Calculated properties

When a bilayer of GaSe-type Ga2SSe (S-Ga-Ga-Se from the bottom) on GaSe-type Ga2SSe (Se-Ga-Ga-S from the bottom) midway between AbbA BaaB and AbbA CbbC stacking (sites lettered from the bottom, anions in capitals) is calculated with r2SCAN+rVV10 (remark: not checked against measurements), the E − E(AbbA BaaB) is 15.57 meV per unit cell and the interlayer distance between facing atomic planes is 3.281 Å. When an antiparallel bilayer of GaSe-type GaTe with its upper layer shifted 5/6 of the cell's long diagonal from AbbA AccA stacking (sites lettered from the bottom, anions in capitals, AbbA BaaB is at 1/3) is calculated with r2SCAN+rVV10 (remark: not checked against measurements), the E − E(AbbA BaaB) is 52.85 meV per unit cell and the interlayer distance between facing atomic planes is 4.011 Å. We ran DFT (LDA) on a bilayer of GaSe-type GaInTe2 (Te-Ga-In-Te from the bottom) on GaSe-type GaInTe2 (Te-In-Ga-Te from the bottom) midway between AbbA BaaB and AbbA CbbC stacking (stacking order: bottom → top, anions: uppercase) (remark: not checked against measurements) and found that its E − E(AbbA BaaB) is 20.78 meV per unit cell and its interlayer distance between facing atomic planes is 3.372 Å. When a bilayer of GaSe-type Ga2SeTe (Se-Ga-Ga-Te from the bottom) in AbbA CbbC stacking (sites lettered from the bottom, anions in capitals) is calculated with DFT (LDA) (remark: not checked against measurements), the E − E(AbbA BaaB) is -2.63 meV per unit cell, the interlayer distance between facing atomic planes is 3.131 Å, the Δφ (electrostatic potential in vacuum, above minus below) is 556.4 mV, the rigid-layer shear mode frequency is 15.0 cm⁻¹ and the rigid-layer breathing mode frequency is 22.3 cm⁻¹. When an antiparallel bilayer of GaSe-type AlS on GaS midway between AbbA BaaB and AbbA CbbC stacking (stacking order: bottom → top, anions: uppercase, in-plane lattices: strained to match) is calculated with rev-vdW-DF2 (remark: not checked against measurements), the E − E(AbbA BaaB) is 12.81 meV per unit cell, the interlayer distance between facing atomic planes is 3.267 Å and the Δφ (electrostatic potential in vacuum, above minus below) is 25.9 mV. We ran HSE06-D3(BJ) on r2SCAN+rVV10 geometries on a bilayer of GaSe-type GaInS2 (S-Ga-In-S from the bottom) on GaSe in AbbA CbbC stacking (stacking order: bottom → top, anions: uppercase, in-plane lattices: strained to match) (remark: not checked against measurements; sensitive to the layer spacing, which this method didn't relax) and found that its E − E(AbbA BaaB) is -4.19 meV per unit cell.